{"formula": "VAlSeS3", "sg": "P3m1, #156", "xc": "r2SCAN+rVV10", "remark": "the magnetic order is undecided", "magnetic moment [μB/atom]": 0.15}
{"formula": "Mn-Ir compound Mn2Ir", "sg": "I41/amd, #141", "xc": "r²SCAN", "magnetic moment [μB/atom]": 0.00}
{"formula": "Y2PtAs2 (yttrium platinum arsenide)", "sg": "R-3m, #166", "xc": "r²SCAN", "magnetic moment [μB/atom]": 0.00}
{"formula": "ordered Hg0.5Cd0.5O", "sg": "Pnnm, #58", "xc": "r2SCAN+rVV10", "magnetic moment [μB/atom]": 0.00}
{"formula": "YC (yttrium carbide)", "sg": "Cc, #9", "xc": "r2SCAN+rVV10", "magnetic moment [μB/atom]": 0.00}
{"formula": "YCuNiS4 (yttrium copper nickel sulfide)", "sg": "P3m1, #156", "xc": "r2SCAN+rVV10", "remark": "the magnetic order is undecided", "magnetic moment [μB/atom]": 0.00}
{"formula": "Zn3MoO6", "sg": "P-421m", "xc": "r²SCAN", "magnetic moment [μB/atom]": 0.00}
{"formula": "Ir4Si3", "sg": "I4/mmm", "xc": "r²SCAN", "remark": "the magnetic order is undecided", "magnetic moment [μB/atom]": 0.00}
{"formula": "zircon-type CrYO4", "xc": "r²SCAN", "magnetic moment [μB/atom]": 0.17}
{"formula": "GeTcO4", "sg": "P2/c, #13", "xc": "r²SCAN", "magnetic moment [μB/atom]": 0.00}
{"formula": "Ba-Sc-Co compound BaScCo3", "sg": "C2/m, #12", "xc": "r²SCAN", "remark": "the magnetic order is undecided", "magnetic moment [μB/atom]": 0.79}
{"formula": "CaRu2O5 (calcium ruthenium oxide)", "sg": "Pnma, #62", "xc": "r²SCAN", "magnetic moment [μB/atom]": 0.00}